At the r²SCAN level, CaNi2Ge2 (I4/mmm, tetragonal) shows an optical reflectivity at a wavelength of 633 nm of 44 %, a visible light transmittance of a film 10 nm thick of 45 % and a 633 nm reflectivity contrast between light polarizations of 8 points.